{"formula": "hexagonal boron nitride", "case": "N-C pair (N_B–C_B), at the measured lattice, charge 0, spin 1/2, about C1 symmetry, nucleus: B with 3 N at 1.45 to 1.47 Å, 2.49 Å from the atom with the most spin", "xc": "HSE06", "CQ(¹¹B) [MHz]": 3.47, "asymmetry of the EFG tensor": 0.09, "atomic spin population (Voronoi partitioning) [electrons]": 0.032, "atomic s spin population ρs (PAW sphere) [electrons]": 0.003, "integrated p spin density inside the atomic PAW sphere [electrons]": 0.016}
{"formula": "4H-silicon carbide", "case": "vanadium-for-Si substitution complexed with a B-for-Si substitution, 4H polytype, charge -1, spin 1/2, on the hexagonal site of Si and the quasi-cubic site of Si, about C1 symmetry, nucleus: B with 4 C at 1.73 to 1.79 Å, part of the defect, 3.0 Å from the atom with the most spin", "xc": "HSE06", "CQ(¹¹B) [MHz]": 0.28, "asymmetry of the EFG tensor": 0.20, "atomic spin population (Voronoi partitioning) [electrons]": 0.014, "atomic s spin population ρs (PAW sphere) [electrons]": 0.004, "integrated p spin density inside the atomic PAW sphere [electrons]": 0.009}
{"formula": "wurtzite aluminum nitride", "sg": "P6₃mc", "case": "Sc-B pair (Sc_Al–B_Al), charge -1, spin 1/2, about C1 symmetry, nucleus: B with 4 N at 1.55 to 1.72 Å, part of the defect, 3.14 Å from the atom with the most spin", "xc": "HSE06", "CQ(¹¹B) [MHz]": -1.00, "asymmetry of the EFG tensor": 0.46, "atomic spin population (Voronoi partitioning) [electrons]": 0.028, "atomic s spin population ρs (PAW sphere) [electrons]": 0.011, "integrated p spin density inside the atomic PAW sphere [electrons]": 0.016}
{"formula": "wurtzite GaN", "sg": "P63mc", "case": "B on Ga's site next to Ca on Ga's site, charge 0, spin 1/2, about Cs symmetry, nucleus: B with 3 N at 1.45 to 1.54 Å, part of the defect, 2.9 Å from the atom with the most spin", "xc": "r²SCAN on HSE06 geometries", "CQ(¹¹B) [MHz]": 3.34, "atomic spin population (Voronoi partitioning) [electrons]": -0.003}